F6 K4 Zn1 (R-3c, No. 167)
functional: r2SCAN
hole mass (in the ab plane): 20 m_e
hole mass (along c): 16 m_e

Fe1 Ge1 O6 Sb1 (P-31c, No. 163)
functional: r²SCAN+U
hole mass (in the ab plane): 5.5 m_e
hole mass (along c): 1.7 m_e

Au1 I3 K1 (P2<sub>1</sub>/c, No. 14)
functional: r²SCAN+rVV10
hole mass (at 2° from the normal to the ab plane): 0.18 m_e
hole mass (along b): 3.3 m_e
hole mass (at 2° from a): 5.1 m_e

Cs3PmNb2O8 (P-3m1)
functional: r2SCAN
hole mass (in the ab plane): 6.4 m_e
hole mass (along c): 4.2 m_e

Cl2 O6 Pb3 Se2 (C2/c, No. 15)
functional: r2SCAN
hole mass (at 18° from [101]): 0.70 m_e
hole mass (at 20° from [10−1]): 1.1 m_e
hole mass (along b): 3.9 m_e

Cl2 F6 K3 Ru1 (P-3m1, No. 164)
functional: r2SCAN
hole mass (in the ab plane): 35 m_e
hole mass (along c): 9.6 m_e

Fr2RbTaTe4 (I-42m)
functional: r²SCAN+rVV10
hole mass (in the ab plane): 1.2 m_e
hole mass (along c): 1.5 m_e

Cu2 Se2 Si1 Te2 Zn1 (Fmm2, No. 42)
functional: r2SCAN
hole mass (along a): 0.18 m_e
hole mass (along c): 0.72 m_e
hole mass (along b): 5.6 m_e

Na5 Np1 Te4 (Immm, No. 71)
functional: r²SCAN+rVV10
hole mass (along a): 1.9 m_e
hole mass (along b): 6.4 m_e
hole mass (along c): 6.8 m_e

Fe1 N3 Np1 Rb1 (P-1, No. 2)
functional: r2SCAN
hole mass (along a): 1.1 m_e
hole mass (at 10° from the normal to the ab plane): 14 m_e
hole mass (at 11° from b): 44 m_e

Al1 Cs1 Se3 Sr1 (Cmcm, No. 63)
functional: r²SCAN+rVV10
hole mass (along a): 0.40 m_e
hole mass (along b): 7.8 m_e
hole mass (along c): 8.8 m_e

sodium hydrogen cyanamide (NaCN<sub>2</sub>H) (Pbcm, No. 57)
functional: r2SCAN
hole mass (along c): 1.5 m_e
hole mass (along b): 11 m_e
hole mass (along a): 24 m_e

AgTaO3 (R-3)
functional: r2SCAN
hole mass (in the ab plane): 4.0 m_e
hole mass (along c): 1.6 m_e

C3H11Br3InNSi (P21/c)
functional: r²SCAN+rVV10
hole mass (along b): 8.4 m_e
hole mass (at 5° from [10−1]): 9.6 m_e
hole mass (at 24° from the normal to the bc plane): 46 m_e

Ca2 Fe3 O8 (P-1, No. 2)
functional: r²SCAN+U
hole mass (at 3° from a): 1.9 m_e
hole mass (at 16° from c): 24 m_e

O4 Rb2 Sr1 Zn2 (C2/m, No. 12)
functional: r2SCAN
hole mass (along b): 1.1 m_e
hole mass (at 2° from the normal to the ab plane): 25 m_e